{"formula": "MnFeNi6", "sg": "P-6m2, hexagonal", "xc": "DFT-r2SCAN", "ρ [g/cc]": 8.74, "energy above the lowest-energy combination of other phases [meV/atom]": 31, "E_coh [eV atom⁻¹]": 4.61, "density of states at the Fermi level [per eV per atom]": 0.51}
{"formula": "Sn4GeSbI", "sg": "F222", "case": "(011) surface", "xc": "DFT-r2SCAN", "surface energy σ [J/m2]": 0.2}
{"formula": "Ba8Bi3C6H6Te3I4F15", "sg": "P3", "xc": "r²SCAN with spin-orbit coupling", "proportion of Rashba-type spin texture at the CB edge calculated with r²SCAN [%]": 100, "fraction of the CBM spin texture along a single axis (r2SCAN) [%]": 50, "overall single-axis fraction of the CBM spin texture (r2SCAN) [%]": 50, "ΔE_valley (VBM, r2SCAN) [meV]": 0.000}
{"formula": "WSi2", "sg": "Cccm", "xc": "Boltzmann transport with scattering in proportion to the density of states (r²SCAN's bands fitted to HSE06's, with spin-orbit coupling)", "Seebeck coefficient α (no doping, 600 K, 1/τ ∝ DOS) [μV/K]": 14, "S (n-type, 10²⁰ cm⁻³, 600 K, τ ∝ 1/DOS) [μV/K]": 13, "Seebeck coefficient at 600 K and a hole concentration of 10²⁰ cm⁻³ (scattering rate proportional to the DOS) [μV/K]": 14}